rev-vdW-DF2 predicts that a (0001) thin film of Mg2Sc3Pd4 (around 9 Å in thickness, indices relative to the ordered structure's axes) has a vacuum work function of 2.8 eV. HSE06 predicts that substitutional indium on the mercury site in ordered Hg0.5Zn0.5O (I-42d) (site fraction 1/8) (remark: doubtful: it includes the strain energy of another functional's geometry) has a substitution energy of -3.2 eV.